1. intermetallic YTa₂Ru₃ (P4/mmm, #123): HISS computed band gap 0.00 eV
2. indium sulfide (InS) (R3m, #160): optB86b-vdW computed band gap 0.69 eV; vs measured: InS (orthorhombic, Pnnm): band gap 2.07 eV (4.2 K)
3. thallium niobium oxide (Tl₃NbO₄) (Imm2, #44), under 6 GPa pressure: DFT-HSE06 computed band gap 2.62 eV
4. TeS (P63/mmc): DFT-HSE06 computed band gap 0.00 eV
5. Ti₃C₂N (P3̄m1, #164), +2.4% [11̄00] uniaxial strain, lateral dimensions fixed: mBEEF computed band gap 0.00 eV
6. SnZnCu₂S₂Se₂ (Fmm2, #42): M06-HF computed band gap 6.33 eV
7. Al₂GaAs₂Sb (Cm, #8): GW (G0W0@HSE06) computed band gap 1.85 eV
8. Sr4PtAu (P4/mmm): rev-vdW-DF2 computed band gap 0.00 eV
9. B2AsSb (R3m): DFT-r2SCAN computed band gap 0.83 eV
10. AgYSSe (R3̄m, #166): optB88-vdW computed band gap 1.52 eV
11. Al₂BPAs₂ (P3m1, #156), -1% equibiaxial strain in (0001): HSE12s computed band gap 1.16 eV
12. yttrium aluminum silicide (Y₂AlSi₂) (Immm, #71): HSE12s computed band gap 0.00 eV